compound, space group, system, method, remark, result
cubic Y2O3, Ia-3, "Zr on Y's site, charge -1, on the Y site with 6 O at 2.25 to 2.33 Å, atom: O with 3 Y at 2.19 to 2.28 Å and 1 Zr at 2.74 Å, 2.7 Å from the defect", r2SCAN ΔSCF, such values missed their lab check, "ΔBE(O 1s) vs. defect-free bulk -0.77 eV; O 1s BE shift due to initial-state effects, relative to the perfect lattice -0.59 eV; final-state term of the O 1s CLS (referenced to the defect-free bulk) -0.18 eV"
"amorphous multicomponent oxide with In, Ga and Zn cations in a mole ratio of 3:2:1", -, "O atom (neighbours Ga at 1.88 Å (which has 5 O), In at 2.08 Å (5 O), In at 2.10 Å (6 O)), defect-free, quenched sample 8", LAK ΔSCF on r2SCAN geometries, not checked against measurements; a learned potential made the glass, O 1s BE shift vs. mean O BE of the defect-free film -0.47 eV
"amorphous multicomponent oxide with In, Ga and Zn cations in a mole ratio of 2:1:3", -, "O atom (neighbours Ga at 1.82 Å (which has 4 O), Zn at 1.90 Å (4 O), In at 2.21 Å (6 O), In at 2.63 Å (6 O)), defect-free, quenched sample 3", r2SCAN ΔSCF, not checked against measurements; a learned potential made the glass, O 1s BE shift vs. mean O BE of the defect-free film 0.26 eV
α-cristobalite SiO2(101) with 4.9 single silanols per nm², -, "O atom (bonded to C and Ga; accepting 2 H bonds from O) of intact adsorbed GaMe2(OiPr), coverage 0.61 per nm²", PBEsol ΔSCF on r2SCAN+rVV10 geometries, not checked against measurements, core-level O 1s binding-energy shift (relative to O bonded to C and Ga in gaseous GaMe2(OiPr)) 0.36 eV